Simulation summary

Q: What does r2SCAN+rVV10 give for the ligand transfer F* + BCl3 → Cl* + BFCl2, which hands Cl to a top Al atom (originally bonded to 5 F; already with 1 Cl in place of as many F) on α-AlF3(01-12) at the pentacoordinated surface site (surface unit cell of 1.92 nm²) (remark: other bonds change too; the ligand ends on another atom)?
A: The Cl-Al distance in the product between the atoms that were meant to bond is 3.67 Å.